| compound | case | functional | remark | result |
|---|---|---|---|---|
| orthorhombic SrGa₂Te₄(010)/trigonal HfSe₂(0001) | - | r2SCAN+rVV10 with HSE06 band edges | - | valence offset (film less substrate) 0.75 eV; conduction offset (film less substrate) 0.60 eV |
| Zn impurity on the Ga site at the interface between TiN(111) and GaN(101̄0) | 3.03×10¹⁴ atoms/cm² | DFT-r2SCAN | a lone dopant may differ; an idealized interface; this method failed its lab check on Si and Ge | shift of the electron barrier (doped less clean) 0.65 eV |
| Ag3Nb on amorphous HfO2 | - | DFT-r2SCAN | a learned potential made the glass | work function of the parted electrode 4.051 eV; unrelaxed work of separation 0.780 J/m² |
| monoclinic Sr₂B₂O₅(001) covered by ZrSi2-type HfGe₂(010) | - | r2SCAN+rVV10 | - | shortest distance across 2.16 Å; interface dipole 2.76 eV |
| Ni(001) on Sc2Si2O7(110) (thortveitite structure) | - | r2SCAN+rVV10 | - | spacing 1.72 Å |
| F-43m InAs(100) on F-43m CdSe(100), fit 3 | - | r2SCAN+rVV10 | this method missed its lab check | conduction offset (film less substrate) -0.44 eV |
| cubic CdS(110) covered by D0a TaNi₃(010) | - | r2SCAN+rVV10 | this method failed a lab check: work of separation | work of separation 2.25 J/m² |
| Hf₃Si₂ contact on InGaAs₂(110) | - | DFT-r2SCAN | - | interface energy 0.82 J/m² |
| monoclinic ZrSe₃(001) covered by tetragonal MoSi₂(001) | - | r2SCAN+rVV10 | - | shortest distance across 2.52 Å; interface dipole -0.29 eV |
| Pd(001) deposited on ZrN(110) | - | r2SCAN+rVV10 | - | spacing 1.98 Å |
| Sb(0001) on NaCl(110) (rock salt structure) | - | r2SCAN+rVV10 with HSE06 band edges | - | electron barrier 3.34 eV |
| largely disordered Lu₃Cu on a-HfO₂, with 4.5 interfacial O atoms per nm² | - | DFT-r2SCAN | a learned potential made the glass; this method failed its lab check | effective work function 3.381 eV |
| Nb₃Pt contact on 6H-SiC(0001) | - | DFT-r2SCAN | - | interface energy 1.56 J/m² |
| interstitial K at the SiO₂/Si(001) interface, graded model | 0.42×10¹⁴ atoms/cm² | DFT-r2SCAN | includes band bending; an idealized interface; this method failed its lab check | potential step from the dopant (rise of SiO2's bands against Si's) -1.05 eV |
| TaN(100)/ML ZrS₃ | - | r2SCAN+rVV10 with HSE06 band edges | the sheet didn't stay whole; this method failed a lab check: a barrier's change between two contacts, against spectra | electron barrier 0.082 eV; hole barrier 1.942 eV |
| Ti contact on AlGaN₂(101̄0) | - | r2SCAN with HSE06 band edges | this method failed its lab check | electron barrier 1.90 eV; hole barrier 2.28 eV |